At the PBEsol level, AlPS2 (space group P2/c, monoclinic) shows a density of electronic states g(E) within roughly 0.2 eV on either side of the Fermi level of 0.210 states/eV per atom.
At the rSCAN level, K2ZrTaN6 (space group Fm-3m, cubic) shows a density of electronic states g(E) within roughly 0.2 eV on either side of the Fermi level of 1.192 states/eV per atom.